Computed values

| Crystal | Symmetry | Theory | Fermi-level density of states [per eV per atom] |
|---|---|---|---|
| Cu3Cr8SnS16 | R3m | r2SCAN meta-GGA | 0.25 |
| Rh2PaCa2 | C2/c, No. 15 | r2SCAN meta-GGA | 0.67 |
| CuRhTa | Ama2, No. 40 | r2SCAN meta-GGA | 0.41 |
| GaZn2NiLa | P4/mmm, No. 123 | r2SCAN meta-GGA | 0.25 |
| AlW2Ge3 | P4mm, No. 99 | r2SCAN meta-GGA | 0.33 |
| Ni2CuSe3 | P2_1/m, No. 11 | r²SCAN+rVV10 | 0.66 |
| In4Mg9 | I4/m, No. 87 | r2SCAN meta-GGA | 0.37 |
| ordered Mg3In0.25Ga0.75 | P4/mmm, No. 123 | r2SCAN meta-GGA | 0.38 |
| FeCo5Pt12 | Cmmm | r2SCAN meta-GGA | 0.53 |
| Cr4CoTe8 | P-3m1, No. 164 | r2SCAN meta-GGA | 0.33 |
| Na3AuGe4 | Pmmn | r2SCAN meta-GGA | 0.056 |
| TlCsSb | P-1, No. 2 | r²SCAN+rVV10 | 0.023 |
| BaGa2Sn2 | I4/mmm | r2SCAN meta-GGA | 0.32 |
| Ru2Ca3Ge4 | C2/m, No. 12 | r2SCAN meta-GGA | 0.43 |
| Y2Mg3In3 | Pmmm | r2SCAN meta-GGA | 0.42 |
| Bi3Pt | P2_1/m, No. 11 | r²SCAN+rVV10 | 0.40 |
| AuMg2Y | Cmcm, No. 63 | r2SCAN meta-GGA | 0.58 |
| La2ScPd3Ge4 | P-4m2 | r2SCAN meta-GGA | 0.39 |
| NbTeSe4 | C2/c | r²SCAN+rVV10 | 0.39 |
| NiTa2Si2 | C2/m, No. 12 | r2SCAN meta-GGA | 0.14 |
| Ir7La2 | R-3m, No. 166 | r2SCAN meta-GGA | 0.88 |
| Np2PaS6 | Immm, No. 71 | r2SCAN meta-GGA | 0.47 |
| AgCu2GeS4 | I-42m | r2SCAN meta-GGA | 0.77 |
| Ga6Mg22Sr | Fm-3m, No. 225 | r2SCAN meta-GGA | 0.31 |
| Cu6BaP2 | P4/mmm, No. 123 | r2SCAN meta-GGA | 0.29 |
| MgRhCu4 | F-43m | r2SCAN meta-GGA | 0.42 |
| Ir4Fe2Y3 | P-1, No. 2 | r2SCAN meta-GGA | 0.57 |
| GaPdScY | Amm2, No. 38 | r2SCAN meta-GGA | 0.58 |
| SnNi2As | Pmmn, No. 59 | r2SCAN meta-GGA | 0.62 |
| IrRuCoW | Pmmm, No. 47 | r2SCAN meta-GGA | 0.48 |
| Au2Sr2Ba5 | P-3m1, No. 164 | r2SCAN meta-GGA | 0.97 |
| Ag2Ca3Ge4 | C2/m, No. 12 | r2SCAN meta-GGA | 0.38 |